Simulation summary

Crystal	Symmetry	lab value	Functional	Remark	Result
orthorhombic ZrP2Se7	Fddd, #70	-	r2SCAN+rVV10	-	calculated minimum direct band gap 1.35 eV
tetragonal Cs2CuMnCl6	P4/nmm, #129	-	r2SCAN+U+rVV10	-	CBM effective mass 0.91 m₀
rhombohedral LaNiPdZn	R3m, #160	-	DFT-r2SCAN	-	unscreened Drude ħω_p 4.19 eV; minimum unscreened ħω_p over polarizations 3.11 eV; lowest-energy plasmon 8.64 eV; Q_LSP (−ε′/ε″) at 633 nm 0.24; solar energy absorption of an opaque layer 39 %; visible light transmittance of a 10 nm film 25 %
orthorhombic Sr3GeH2	Cmcm, #63	-	r2SCAN+rVV10	-	electron DOS mass mde 0.36 m₀; effective density of states in the conduction band at 300 K 5.4e+18 cm^-3; energy distance from the lowest conduction band to the next 0.63 eV; valence-band hole effective mass 1.1 m₀; hole DOS effective mass 1.7 m₀; valence band effective density of states Nv at 300 K 5.6e+19 cm^-3
orthorhombic ordered Mg0.5Hg0.5Te	Pmn21, #31	-	r2SCAN+rVV10	-	electron DOS mass mde 0.12 m₀; effective density of states in the conduction band at 300 K 9.8e+17 cm^-3; energy distance from the lowest conduction band to the next 1.25 eV; valence-band hole effective mass 0.44 m₀; hole DOS effective mass 1.2 m₀; valence band effective density of states Nv at 300 K 3.1e+19 cm^-3
monoclinic Rb2Pa2UTe6	C2/m, #12	-	r2SCAN+rVV10	-	size of the spin moment per protactinium atom with spin-orbit interaction included 1.17 μB; size of the spin moment per uranium atom with spin-orbit interaction included 2.57 μB; total spin magnetic moment with spin-orbit coupling 5.74 μB per formula unit
monoclinic Rb2USe3	C2/m, #12	-	r2SCAN+rVV10	-	closest U–Se contact distance 2.87 Å; closest Rb–Se contact distance 3.25 Å
K3Ba2UTe6	C2/m	-	r2SCAN+rVV10	-	size of the spin moment per uranium atom with spin-orbit interaction included 1.52 μB
tetragonal Ba2ErCu3O6	P4/mmm, #123	-	DFT-r2SCAN	-	elastic stiffness C11 244 GPa; elastic stiffness C12 114 GPa; elastic stiffness C13 53.5 GPa; elastic stiffness C33 119 GPa; elastic stiffness C44 27.3 GPa; elastic stiffness C66 89.0 GPa
triclinic Mg4In3Bi2	P-1, #2	-	r2SCAN+rVV10	-	ρ × λ (worst axis) 18.7 ×10⁻¹⁶ Ω m²
cubic Fr2Pb2O3	I213, #199	-	r2SCAN+rVV10	-	unsigned quadrupole coupling constant (QCC) of O 6.23 MHz; highest nuclear quadrupole resonance frequency of oxygen 1.87 MHz
hexagonal ScCo6Ge6	P-62m, #189	-	DFT-r2SCAN	-	mean Sc Bader volume 10.3 Å^3; mean Co Bader volume 11.4 Å^3; mean Ge Bader volume 14.7 Å^3
K2MgCl3F	Immm	-	DFT-HSE06	-	calculated E_gap 6.65 eV
tetragonal Sc4ZrAg3	P4/mmm, #123	-	DFT-r2SCAN	metallic, and in good metals electrons carry most of the heat	Pugh's ductility index (B/G) 3.33; vl 4.23 km s⁻¹; vt 1.96 km s⁻¹; mean acoustic wave velocity 2.21 km s⁻¹; ΘD 238 K; glass limit of κ_lat 0.60 W/mK
orthorhombic BaAg2GeSe4	I222, #23	band gap = 1.57 eV (orthorhombic)	DFT-HSE06	-	calculated minimum direct band gap 0.92 eV; calculated band gap including spin-orbit coupling 0.92 eV
tetragonal Ba3ScZn4	P4/mmm, #123	-	DFT-r2SCAN	metallic, and in good metals electrons carry most of the heat	Pugh's ductility index (B/G) 1.64; vl 3.29 km s⁻¹; vt 1.91 km s⁻¹; mean acoustic wave velocity 2.11 km s⁻¹; ΘD 205 K; glass limit of κ_lat 0.42 W/mK
Li2NpHfO6	P21/c	-	DFT-r2SCAN	-	size of the spin moment per neptunium atom with spin-orbit interaction included 0.94 μB
monoclinic Pd8Cu2Sn	C2/m, #12	-	DFT-r2SCAN	-	average Bader charge of Pd -0.18 e; average Bader charge of Cu 0.26 e; average Bader charge of Sn 0.93 e
hexagonal scandium monoselenide	P-6m2, #187	-	DFT-r2SCAN	-	density of states at the Fermi energy 0.28 per eV per atom
rhombohedral K4MnBr6	R-3c, #167	-	r2SCAN+U+rVV10	-	mn* parallel to the (001) plane 0.43 m₀; me* along c 0.39 m₀
orthorhombic Ca2Zn2Ga	Immm, #71	-	DFT-r2SCAN	-	Drude plasma energy ħΩ_p 4.49 eV; r.m.s. Fermi speed 6.80 ×10⁵ m/s; figure of merit ρ0λ 17.4 ×10⁻¹⁶ Ω m²; minimum plasma energy ħω_p 3.81 eV; ωp,max 5.04 eV; product of resistivity and electron mean free path along the most favourable axis 14.4 ×10⁻¹⁶ Ω m²
tetragonal Cs2PdCl2F4	I4/mmm, #139	-	DFT-r2SCAN	-	calculated minimum direct band gap 1.83 eV
monoclinic SbS2	C2/m, #12	-	DFT-HSE06	-	calculated minimum direct band gap 1.35 eV; calculated band gap including spin-orbit coupling 1.34 eV; calculated SOC-corrected minimum direct gap 1.34 eV
tetragonal lutetium oxyiodide	P4/nmm, #129	-	r2SCAN+rVV10	-	closest Lu–O contact distance 2.20 Å; closest Lu–I contact distance 3.30 Å